Calculated properties

- diffusion of the interstitial B along the Σ5 (310)[001] symmetric tilt grain boundary in θ-CuAl2: r2SCAN meta-GGA (remark: not checked against measurements; some host atoms leave their sites in the lowest form) point-defect segregation energy from bulk CuAl2 (negative if exothermic) -0.32 eV